Calculated properties

Q: What does r2SCAN+rVV10 give for the reaction H* + H* → H2(g) (recombinative desorption) at two bonded surface atoms (Si-H and Ge-H) on H/Si(110) (in-plane supercell area 1.25 nm²) (remark: other bonds change too; the surface rearranged as it relaxed)?
A: The H-H distance at the transition state (a bond that the reaction forms) is 1.09 Å, the Si-H distance at the transition state (a bond that the reaction breaks) is 1.62 Å, the Ge-H distance at the transition state (a bond that the reaction breaks) is 2.09 Å and the lower bound on the transition state's imaginary frequency is 1038 cm-1.

Q: What does DFT (r2SCAN) give for an O atom (of a hydroxyl; neighbours In at 2.09 Å (which has 5 O), In at 2.19 Å (6 O); H at 0.985 Å; 0.98 Å from the defect) at interstitial H (charge +1; as a hydroxyl; nearest metals In at 2.5 Å, In at 2.7 Å, In at 2.7 Å, In at 2.9 Å and Ga at 2.9 Å) in a-InGaZnO (In:Ga:Zn = 3:2:1) (remark: such values missed their lab check; a learned potential made the glass; the sign means little, as η is near 1)?
A: The quadrupole coupling C_Q of ¹⁷O is 5.30 MHz and the field-gradient asymmetry η is 0.85.